First-principles data

PBEsol ΔSCF on r²SCAN+rVV10 geometries run on bare RuAl(110), surface Al atom (bonded to 6 Ru and 3 Al, and to F and C of the adsorbate; 0.1 Å above the adsorbate-free surface's top heavy atom) beside reacted CF (split into C (on Al and Ru) and F (on Al and Ru)), coverage 1.00 per nm² (remark: its lab check passed, but had no case like this; its calibration, in a metal, may not carry over; other products may be lower) finished: core-level Al 2p3/2 binding energy (from the Fermi level, calibrated to one measured line) = 72.77 eV
HSE06 ΔSCF on r²SCAN+rVV10 geometries run on am-HfO2 with a surface OH concentration of 6.7 per nm², surface O atom (bonded to 3 Hf; 3.9 Å below the adsorbate-free surface's top heavy atom) beside intact adsorbed Sn(NMe2)4, coverage 0.84 per nm² (remark: its lab check passed, but had no case like this; one small patch, and a learned potential made the glass; at best metastable, as a reacted form is lower; a bond of the surface opens) finished: core-level O 1s binding energy (from the vacuum level of the adsorbate-free surface, calibrated to one measured line) = 534.29 eV, core-level O 1s binding-energy shift (relative to the substrate's own line) = -0.06 eV
RPBE//rev-vdW-DF2 run on *SiI2N(CH3)2 → *SiIN(CH3)2 + *I on NbSi2(10-12) (Si-terminated) (remark: not checked against measurements) finished: reaction energy (each species adsorbed separately) = -0.69 eV
HSE06 on r²SCAN geometries run on amorphous In-Ga-Zn oxide (In:Ga:Zn = 3:2:1), In atom (bonded to 6 O at 2.10 to 2.45 Å), defect-free, quenched sample 2 (remark: such values missed their lab check, which had only other elements; a learned potential made the glass) finished: quadrupole coupling C_Q of ¹¹⁵In = -257 MHz
DD-RSH-CAM run on α-N4Si3, interstitial Na (remark: this charge state isn't settled) finished: distance from the Na atom to its nearest neighbour, N (charge -1) = 2.36 Å
HSE06 run on corundum (Al2O3), W at the Al position, in its lowest form at each charge (remark: the supercell may bias an open shell's anisotropy; not checked against measurements) finished: transition level above the valence band top at a hydrostatic volume change of -1.5% (+1/0) = 4.321 eV, transition level above the valence band top at a hydrostatic volume change of +1.5% (+1/0) = 4.278 eV, transition level above the valence band top at -2% biaxial strain in the (001) plane (+1/0) = 4.326 eV, transition level above the valence band top at +2% biaxial strain in the (001) plane (+1/0) = 4.056 eV, transition level above the valence band top at -1% strain under uniaxial stress along [100] in the most favourable orientation (+1/0) = 4.310 eV, transition level above the valence band top at +1% strain under uniaxial stress along [100] in the most favourable orientation (+1/0) = 4.271 eV
r²SCAN+rVV10//rev-vdW-DF2 run on elementary step Al(CH3)2ClF* + TiF3* → Ti(CH3)F3* + Al(CH3)ClF* on the Al-terminated (110) surface of γ-TiAl (remark: the same calculation in rev-vdW-DF2 missed its lab check; the energy of spin polarization is rev-vdW-DF2's; the saddle is only one stage's, and another may be higher; the barrier may be too low, as DFT didn't follow the whole path; DFT didn't follow the whole path; the slab's lower magnetic state isn't used) finished: activation barrier from the separately adsorbed reactants = 0.51 eV
rev-vdW-DF2//r²SCAN+rVV10 run on Si(100)-(2×1), with one H on each dimer atom, reaction Si-H* + GeH4 → Si-GeH3* + H2, 1.18 nm² cell (remark: not checked against measurements) finished: reaction energy (from the separated reactants to the separated products, with the product in its lowest form found) = -0.35 eV